Be2 Cu1 Ga1 S4 in #121 by HSE12s -> volume 16.4 Å³ per atom
Ba1 Pd1 Sr2 in #63 by r2SCAN -> volume 41.9 Å³ per atom